First-principles data

Task: estimate the r²SCAN+rVV10 result for atomic O adsorbed on bare amorphous InGaZnO4 (coverage 0.86 per nm²) (remark: one small patch, and a learned potential made the glass; a bond of the surface opens).
Answer: deformation energy of the surface 1.62 eV, interaction energy of the deformed adsorbate and surface -4.03 eV, nonlocal dispersion term of the adsorption energy -0.06 eV, zero-point energy change on adsorption 0.08 eV and highest harmonic wavenumber of the adsorbate 858 cm-1

Task: estimate the r²SCAN+rVV10 result for a C atom (in C8H18MoN2; bonded to N and 3 C; C-N 1.44 Å, C-C 1.53 Å) of the adsorbed product of the step O-H* + O-Mo(NtBu)2(NMe2)* → (O)2Mo(NtBu)2* + HNMe2 (earlier: Mo(NtBu)2(NMe2)2 binds at O-H and loses NMe2 as HNMe2) on amorphous SiO2 with 4.1 OH per nm² (coverage 0.69 per nm²) (remark: one small patch, and a learned potential made the glass; the surface is metastable, as it has a lower form; the product may have lower forms).
Answer: height above the adsorbate-free surface's top heavy atom 3.1 Å